a-InGaZnO₄ at a low density of 4.75 g/cm³, O atom (bonded to 1 In and 2 Ga; 2.88 Å from the defect) at an O vacancy holding one H (charge -1; as H on metal; the missing O was bonded to 2 Ga and 1 Zn; nearest metals Zn at 1.7 Å, Ga at 1.7 Å, Ga at 2.9 Å, Ga at 3.5 Å and In at 3.8 Å) by r²SCAN (remark: such values missed their lab check; a learned potential made the glass; metals trap two of the electrons, and in HSE06 such forms are almost never as stable as charge +1) => ¹⁷O C_Q 5.68 MHz, EFG asymmetry parameter η 0.41